First-principles data

ordered In0.5Ga0.5As, (110) surface slab, ~8 Å thick, outermost As replaced by Sb by HISS+SOC => theoretical band gap 1.25 eV
CuPtF6 [R-3, #148] by DFT-LDA => theoretical band gap 0.00 eV
M'-LuTaO4 [P2/c] by HSE06 hybrid DFT => theoretical band gap 5.68 eV
NbMo4(010) surface [Fmmm, #69], 6.7 Å slab by HSE06 hybrid DFT => theoretical band gap 0.00 eV
HfSiC2 [Pmc2_1, #26] by HSE06 hybrid DFT => theoretical band gap 1.02 eV
Ni2Si [Pmmn, #59] by HSE06 hybrid DFT => theoretical band gap 0.00 eV; vs expt.: Ni2Si (Pnma): band gap = 0 eV (metallic, no gap)
Mg3Au2Zn2(100) surface [Cmmm, #65], 10.1 Å slab by HSE06 hybrid DFT => theoretical band gap 0.00 eV
TaWSi4(110) surface [P4/mmm, #123], 11.4 Å slab by MS0 => theoretical band gap 0.00 eV
FrRbO4(010) surface [C2/m, #12], 4.3 Å slab by r2SCAN+D3(BJ)-ATM => theoretical band gap 0.00 eV
Mg4PtCu [I422], (100) surface, 6.4 Å film by HSE12s => theoretical band gap 0.00 eV
V4InGaC2 [P-6m2], (11-20) surface, 4.4 Å film by HSEsol => theoretical band gap 0.00 eV
BeZnSi2As4 [C2, #5] by HSE06 hybrid DFT => theoretical band gap 1.71 eV
Pt4Sn(001) surface [Imma, #74], 7.3 Å slab by r2SCAN+SOC => theoretical band gap 0.00 eV
TaCo2Al(110) surface [Fm-3m, #225], 6.2 Å slab by r2SCAN meta-GGA => theoretical band gap 0.00 eV
ordered W0.5Mo0.5SeTe [C2/m, #12] by HSE06+D3(BJ) => theoretical band gap 1.00 eV
BaCuMnSe3 [Cmcm], (110) surface, 3.8 Å film by HSE06 hybrid DFT => theoretical band gap 0.42 eV